DFT results

When GaN (P63mc) with Sb on 2.78% of the N sites (1.2×10²¹ cm⁻³) (periodic array of neutral dopants, at the undoped r2SCAN lattice, no spin-orbit coupling) is calculated with r²SCAN (remark: not checked against measurements), the calculated mean energy of the second-lowest impurity band in the gap relative to the VBM is 1.09 eV, the calculated minimum energy of the second-lowest defect band within the gap, measured from the valence-band edge is 0.96 eV, the calculated maximum energy of the second-lowest defect band in the gap above the VBM is 1.29 eV, the occupation fraction of the 2nd-lowest gap-state impurity band is 100 %, the second-lowest in-gap impurity-band weight on Sb is 37 % and the weight on atoms neighboring Sb of the second-lowest impurity band in the band gap is 17 %.